DFT results

Calculations on the (11-20) surface of rhombohedral ScInSe2 (R3m) (9.6-Å-thick slab) with MVS yield an ionization energy of 5.04 eV.
With r2SCAN meta-GGA, we obtain for a (100)-oriented film of Fr4OCl2 (film thickness ~14 Å, plane indexed on the ordered lattice, Rb replacing the outermost Fr atoms) an ionization energy of 2.09 eV.
With r2SCAN meta-GGA, we obtain for the (11-20) surface of trigonal InMnVF6 (P312) (8.2-Å-thick slab) an ionization energy of 5.27 eV.
With r²SCAN+D4, we obtain for the (100) surface of orthorhombic Mg2CdS2Se (Cmc2_1) (18.5-Å-thick slab) an ionization energy of 6.41 eV.
Calculations on a sheet of ScInS3 (P21/m) (2 layers) with DFT-LDA yield an ionization energy of 6.42 eV.
Calculations on the (001) surface of orthorhombic Sr3SiO (Pnma) (14.1-Å-thick slab) with DFT (PBEsol) yield an ionization energy of 1.80 eV.
Calculations on the (001) surface of orthorhombic InI2 (indium(I) tetraiodoindate(III)) (Pnna) (11.0-Å-thick slab) with SG4 yield an ionization energy of 6.04 eV.
Calculations on the (001) surface of LaScO3 (P21/m) (19.2 Å film) with TASK yield an ionization energy of 5.18 eV.
Calculations on a (100) film of InAlO3 (about 10 Å thick (on the ordered crystal's own axes), with S for the outermost O) with DFT (PBEsol) yield an ionization energy of 6.62 eV.
Calculations on the (100) surface of tetragonal LaBiO2Te (I4mm) (4.0-Å-thick slab) with HSE03 yield an ionization energy of 4.70 eV.
With DFT (PBEsol), we obtain for the (010) surface of monoclinic CaTa2O6 (calcium metatantalate) (C2/m) (5.7-Å-thick slab) an ionization energy of 6.38 eV.
With HISS+SOC, we obtain for the (110) surface of tetragonal Ba2Se3 (I4_1md) (12.8-Å-thick slab) an ionization energy of 5.43 eV.
With DFT (PBEsol), we obtain for the (001) surface of LaAs2 (P21/c) (10.2 Å film) an ionization energy of 3.53 eV.
With r2SCAN meta-GGA, we obtain for the (100) surface of orthorhombic Ba2MgAs2 (Cmc2_1) (6.8-Å-thick slab) an ionization energy of 3.20 eV.
With r2SCAN meta-GGA, we obtain for the (001) surface of orthorhombic Rb2SbF5 (rubidium pentafluoroantimonate(III)) (Cmcm) (6.8-Å-thick slab) an ionization energy of 6.10 eV.
With r2SCAN meta-GGA, we obtain for the (010) surface of OsBiSe (P21/c) (12.8 Å film) an ionization energy of 4.64 eV.
With r2SCAN meta-GGA, we obtain for iodine incorporated on the bromine sublattice (IBr) in a sheet of C3NH5Br (25% I-doped) (remark: doubtful) an ionization energy of 6.73 eV.
Calculations on the (001) surface of monoclinic CsC2N5 (C2/c) (6.0-Å-thick slab) with HSE06 hybrid DFT yield an ionization energy of 7.44 eV.
With r²SCAN+D3(BJ), we obtain for the (11-20) surface of BeZn2Se2Te (P3m1) (4.0 Å film) an ionization energy of 6.00 eV.
Calculations on the (100) surface of CsCNSe (Pnma) (12.1 Å film) with r2SCAN meta-GGA yield an ionization energy of 5.56 eV.
With HISS, we obtain for the (110) surface of tetragonal ordered GaP0.5Sb0.5 (I-42d) (16.3-Å-thick slab) an ionization energy of 5.52 eV.
Calculations on an ultrathin sheet of monoclinic GaBNP (C2/m) (1L nanosheet) with HSE06+D3 yield an ionization energy of 5.88 eV.
With DFT (PBEsol), we obtain for the (010) surface of monoclinic Cs2SnHg2Te4 (C2/m) (9.4-Å-thick slab) an ionization energy of 4.00 eV.
With optPBE-vdW, we obtain for the (100) surface of Ag2AlBO4 (I-4) (4.8 Å film) an ionization energy of 5.37 eV.
Calculations on the (100) surface of tetragonal Li2BaGeO4 (I-42m) (10.8-Å-thick slab) with HSE06 hybrid DFT yield an ionization energy of 6.82 eV.
Calculations on the (110) surface of tetragonal ordered PbS0.5Se0.5 (I4_1/amd) (10.6-Å-thick slab) with LAK yield an ionization energy of 4.54 eV.
With DFT (PBEsol), we obtain for the (010) surface of monoclinic Zr2N2O (C2/m) (6.4-Å-thick slab) an ionization energy of 4.35 eV.
Calculations on the (110) surface of monoclinic zirconium(IV) oxide (3.6-Å-thick slab) with optPBE-vdW yield an ionization energy of 6.72 eV.
With WC, we obtain for the (11-20) surface of hexagonal LiCaSn (P-6m2) (9.7-Å-thick slab) an ionization energy of 3.02 eV.
Calculations on the (11-20) surface of Sr2YSbO6 (R-3) (5.9 Å film) with r²SCAN+D3(BJ)-ATM yield an ionization energy of 5.70 eV.
Calculations on the (101) surface of tetragonal BaCaPb (P4/nmm) (8.9-Å-thick slab) with HSE06 hybrid DFT yield an ionization energy of 3.70 eV.
Calculations on a (10-10)-oriented film of CsVMo2O8 (film thickness ~15 Å) with r2SCAN meta-GGA yield an ionization energy of 4.49 eV.